Calculated properties

* gas-phase reaction Al(EtCp)(CH3)2 → Al(cyclo[C(CH2CH2)CHCHCHCH])(CH3) + CH4: RPBE//PBE0-D3(BJ) (remark: not checked against measurements) reaction enthalpy at 298 K 33.1 kJ/mol
* gas-phase reaction CH3CH(OH)CH2NCH2 → CH3CH(CH2)OH + CH2N: RPBE//PBE0-D3(BJ) (remark: not checked against measurements) reaction enthalpy at 298 K 271.4 kJ/mol
* the gas-phase reaction Al(N(CH3)2)2(EtCp) → Al(cyclo[C(CH2CH2)CHCHCHCH])(N(CH3)2) + HN(CH3)2: optB88-vdW//PBE0-D3(BJ) (remark: not checked against measurements) reaction enthalpy at 298 K 138.0 kJ/mol
* gas-phase reaction GeH3(NHtBu) → GeH3(NH2) + Me2C=CH2: PBE0-D3(BJ) (remark: not checked against measurements) reaction enthalpy at 298 K 68.0 kJ/mol, reaction entropy at 298 K and 1 bar 176 J/(mol K)
* gas-phase reaction HfCl4 → HfCl3 + Cl: ωB97M(2)//PBE0-D3(BJ) (remark: not checked against measurements) reaction enthalpy at 298 K 502.4 kJ/mol
* ligand redistribution WCl6(g) + SiH(CH3)3(g) → WHCl5(g) + SiCl(CH3)3(g): CCSD(T)//ωB97X-D3(BJ) (remark: not checked against measurements) reaction enthalpy at 298 K -35.9 kJ/mol
* the gas-phase reaction Mg(OtBu)2 → Mg(OH)(OtBu) + Me2C=CH2: ωB97M-V//PBE0-D3(BJ) (remark: not checked against measurements) reaction enthalpy at 298 K 59.0 kJ/mol, Gibbs energy of reaction at 298 K and 1 bar 4 kJ/mol, Gibbs energy of reaction at 500 K and 1 bar -36 kJ/mol, Gibbs energy of reaction at 700 K and 1 bar -76 kJ/mol
* gas-phase reaction MoCl5 → MoCl4 + Cl: PBE0-D3(BJ) reaction enthalpy at 298 K 181.7 kJ/mol, reaction entropy at 298 K and 1 bar 137 J/(mol K)